CuWO4 (copper tungstate) (space group P21/c, No. 14), (001) slab, film thickness 10.5 Å
functional: N12
remark: not the ground state
largest single-site spin moment (m_max): 0.568 μB